| Compound | Space group | Theory | Result |
|---|---|---|---|
| Rb2WS4 | Pnma | r²SCAN | optical dielectric constant 3.93 |
| SrZnOS | P63mc | r²SCAN | optical dielectric constant 4.39; lowest optical phonon frequency at Γ 64 1/cm; highest Γ-point phonon frequency including LO–TO splitting 618 1/cm; mean wavenumber of the polar vibrational modes 213 1/cm |
| LiNdTi2O6 | Pbcm | r²SCAN | optical dielectric constant 5.43; lowest optical phonon frequency at Γ 43 1/cm; highest Γ-point phonon frequency including LO–TO splitting 880 1/cm; mean wavenumber of the polar vibrational modes 69 1/cm |
| LiSrBr3 | R3c | r²SCAN | optical dielectric constant 3.00; lowest optical phonon frequency at Γ 49 1/cm; highest Γ-point phonon frequency including LO–TO splitting 263 1/cm; mean wavenumber of the polar vibrational modes 97 1/cm |
| Ra2SrCl6 | Immm | r²SCAN | optical dielectric constant 2.77 |
| Li2CdSiO4 | I-42m | r²SCAN | optical dielectric constant 3.12; lowest optical phonon frequency at Γ 123 1/cm; highest Γ-point phonon frequency including LO–TO splitting 984 1/cm; mean wavenumber of the polar vibrational modes 205 1/cm |
| tetragonal ZrOS | P4/nmm | r²SCAN | optical dielectric constant 9.23; lowest optical phonon frequency 166 1/cm; highest Γ-point phonon frequency including LO–TO splitting 642 1/cm; maximum principal refractive index n_max 3.07; largest principal value of Z*(Zr) 5.62 e |
| KNaV2O6 | R-3 | r²SCAN | optical dielectric constant 4.32; lowest optical phonon frequency at Γ 75 1/cm; highest Γ-point phonon frequency including LO–TO splitting 868 1/cm; ω_min of the polar optical modes 116 1/cm; birefringence in the static limit 2.74 |
| YBr4O(ClO2) | P-1 | r²SCAN | optical dielectric constant 4.38 |
| Pb4HgTe5 | P3m1 | r²SCAN | optical dielectric constant 18.56 |
| Ba2HfO4 | I4/mmm | r²SCAN | optical dielectric constant 4.07; lowest optical phonon frequency at Γ 86 1/cm; highest Γ-point phonon frequency including LO–TO splitting 640 1/cm; mean wavenumber of the polar vibrational modes 138 1/cm |
| PbCeV2O8 | I-4m2 | r²SCAN | optical dielectric constant 6.28; lowest optical phonon frequency 65 1/cm; highest Γ-point phonon frequency including LO–TO splitting 918 1/cm; maximum principal refractive index n_max 2.64; largest principal value of Z*(V) 7.40 e |